Calculated properties

formula & symmetry & method & mean electron effective mass [electron masses] \\
\hline
Ag2HgSnSTe3 & Cc & HISS & 0.09 \\
Ca$_{2}$Lu$_{2}$O$_{5}$ (calcium lutetium oxide) & P4/mmm, tetragonal & HSE06 & 0.39 \\